Computed values

CH2CCHCC adsorbed on Al/Cu-terminated η2-CuAl(001) (axes b < c < a) by rev-vdW-DF2 (remark: this method missed its lab check) -> formation energy (against CH4(g) and H2(g)) 6.68 eV